Computed values

| crystal | symmetry | system | theory | result |
|---|---|---|---|---|
| Ga2S2Te | I4_1md | Bi_S, 1 out of 16 | HSE06 | calculated widest gap near the Fermi level 1.549 eV; calculated gap between filled and empty levels 0.659 eV; net spin moment of the cell 1 μB; largest spin moment on one atom 0.158 μB |
| ScNaS2 | R-3m | Se_S, 1 out of 14 | r2SCAN+D3(BJ)-ATM | calculated widest gap near the Fermi level 1.988 eV; calculated gap between filled and empty levels 1.988 eV |